First-principles data

r2SCAN+rVV10 predicts that tetragonal P42/nmc Hf₀.₅Zr₀.₅O₂ co-doped with Y on 6.25% of cation sites and H on 3.12% of anion sites (σ = 0, single SQS configuration, Hf₁₅Zr₁₅Y₂O₆₂H₂) has a mean Born dynamical charge of Y of 3.93 e, a mean Born dynamical charge of Hf of 5.29 e, a mean Born dynamical charge of Zr of 5.37 e, a mean Born dynamical charge of O of -2.67 e and a mean Born dynamical charge of H of -0.96 e.